| formula | space group | case | expt. | method | remark | result |
|---|---|---|---|---|---|---|
| BiAuO2 | P4mm, No. 99 | - | - | PBE+D3(BJ) | - | volume 15.4 Å³/atom |
| SrNiGe | Pnma | - | - | DFT-PBE | - | magnetic moment 0.00 μB/atom |
| BaSeS | Cc | - | - | DFT (LDA) | - | volume 29.1 Å³/atom |
| NbAlBa3O7 | I4mm, No. 107 | - | - | DFT-PBEsol | - | formation energy -2.95 eV/atom |
| GeTi3O8 | Cmmm, No. 65 | - | - | DFT-PBEsol | - | density 4.698 g/cm³; mean distance to the nearest neighbour 1.921 Å; lattice constant a 6.434 Å; lattice constant b 6.443 Å; lattice constant c 5.870 Å; mean distance from the Ti site to its 6 nearest neighbours 1.954 Å |
| TaAgN2 | R-3m, No. 166 | - | - | PET-OMAD-S (machine-learned potential) | without LO-TO splitting | highest zone-center phonon 637 cm-1 |
| NbWCP | Pmma | - | - | PET-MAD-S 1.6 (machine-learned potential) | - | bulk modulus 221 GPa |
| Al3NP2 | P3m1, No. 156 | +1.5% biaxial strain in the (0001) plane | - | DFT (LDA) | - | energy relative to the unstrained cell 4.676 meV/atom; mean in-plane stress, positive in tension 2.990 GPa |
| xenotime yttrium orthophosphate | - | +4.5% shear strain between [100] and [001] | - | PET-MAD-S 1.6 (machine-learned potential) | - | lowest optical phonon at the zone centre (negative if imaginary) 107.6 cm⁻¹ |
| Nb4Ti4C5 | Cm, No. 8 | +2.4% biaxial strain in the (001) plane | - | DFT-PBEsol | - | lattice constant a 10.82 Å; lattice constant b 6.298 Å; lattice constant c 6.070 Å; density 6.167 g/cm³; mean distance to the nearest neighbour 2.133 Å; shortest distance from Ti to its first shell of neighbours 2.103 Å |
| MoWO6 | I4/mmm, No. 139 | +1.5% biaxial strain in the (100) plane, other dimensions held | - | SevenNet-l3i5 (machine-learned potential) | - | energy relative to the unstrained cell 9.310 meV/atom; mean in-plane stress, positive in tension 6.689 GPa |
| WMo2Si6 | C222 | -0.8% uniaxial strain along [001] | - | PBE0 | - | calculated band gap 1.07 eV |
| Zr2HfN3 | P-3m1, No. 164 | - | - | PET-OMat-S (machine-learned potential) | - | bulk modulus 234 GPa |
| TiSiO4 (titanium orthosilicate) | Cmmm, No. 65 | - | - | RPBE+U | - | transverse speed of sound in a polycrystal 5.865 km/s; elastic Debye temperature 910.9 K |
| ZrPtS2Se2 | - | sheet | - | GFN1-xTB (tight binding) | doubtful: this method may have relaxed the cell to another structure than the given one | lowest optical phonon at the zone centre (negative if imaginary) 54.32 cm⁻¹ |
| zinc-blende CdS | F-43m | -1.5% biaxial strain in the (110) plane, other dimensions held | - | DFT-PBE | - | energy relative to the unstrained cell 5.067 meV/atom; mean in-plane stress, positive in tension -1.958 GPa |
| Co2MnK2O4 | Cc, No. 9 | - | - | DFT-r2SCAN | - | largest spin moment on one atom 4.370 μB |
| Li6PBi | P-6m2 | -1.5% biaxial strain in the (0001) plane | - | DFT-PBEsol | - | calculated band gap 0.00 eV |
| AlIn3Ni2 | Cmmm, No. 65 | - | - | AM05 | - | density of states within about 0.4 eV of the Fermi level 0.462 states/eV per atom |
| Bi2Sb2S3Te3 | Cm, No. 8 | +0.75% uniaxial strain along [010] | - | PBE+D3(BJ) | - | energy relative to the unstrained cell 0.292 meV/atom; uniaxial stress, positive in tension 0.447 GPa |
| AuSbTe2 | R3m | -1.5% biaxial strain in the (0001) plane | - | DFT-r2SCAN | - | density of states within about 0.2 eV of the Fermi level 0.559 states/eV per atom; mean Fermi velocity 8.377 10⁵ m/s |
| Pb4C3Ge | Amm2, No. 38 | - | - | PBE+D3(BJ) | - | density of states within about 0.2 eV of the Fermi level 0.161 states/eV per atom |
| Al2Cu4AgNi | R3m, No. 160 | +1.6% uniaxial strain along [11-20] | - | PET-OMat-S (machine-learned potential) | - | energy relative to the unstrained cell 0.625 meV/atom; uniaxial stress, positive in tension 1.067 GPa |
| Ruddlesden-Popper barium orthostannate | - | -2.4% biaxial strain in the (001) plane | Ba2SnO4 (I4/mmm): density 6.4 g/cm³ (nanostructure, experimental, nanocrystalline powder, hydrostatic in toluene); unstrained Ba2SnO4 (K2MgF4 type, I4/mmm): a = 4.14, c = 13.295 Å | DFT-PBE | - | lattice constant a 4.109 Å; lattice constant c 13.64 Å; density 6.594 g/cm³; mean distance to the nearest neighbour 2.257 Å; shortest distance from Sn to its first shell of neighbours 2.054 Å; longest distance from Sn to its first shell of neighbours 2.114 Å |
| AsNbSe4 | - | free-standing 2D crystal, on the lattice of AsNbS4 | - | RPBE+SOC | - | density of states within about 0.2 eV of the Fermi level 0.277 states/eV per atom |
| GeInSbTe4 | - | sheet | - | DFT-PBE | doubtful | ionization potential 5.26 eV |
| α-Sn | Fd-3m | - | bulk modulus 42.5 GPa (semiconducting form) | rVV10 | - | bulk modulus 35 GPa |
| Zr2CaBaO6 | Amm2, No. 38 | - | - | DFT-r2SCAN | doubtful: it includes the strain energy of another functional's geometry | formation energy -3.55 eV/atom |
| NiRuV2Si2 | R3m, No. 160 | - | - | DFT-PBEsol | doubtful: the gap is so narrow that the bands may be crossed or inverted | calculated smallest direct gap 0.107 eV |
| Ni4GeSi3 | Pm, No. 6 | +1.6% biaxial strain in the (001) plane | - | DFT-PBE | - | lattice constant a 5.334 Å; lattice constant b 3.429 Å; lattice constant c 5.596 Å; density 6.354 g/cm³; mean distance to the nearest neighbour 2.314 Å; shortest distance from Si to its first shell of neighbours 2.290 Å |
| NiCoTi2Si2 | P21/m, No. 11 | - | - | DFT-PBE | - | mean distance from the Co site to its 4 nearest neighbours 2.301 Å |
| In3GaSe4 | - | sheet | - | revPBE+D3 | doubtful | ionization potential 5.61 eV |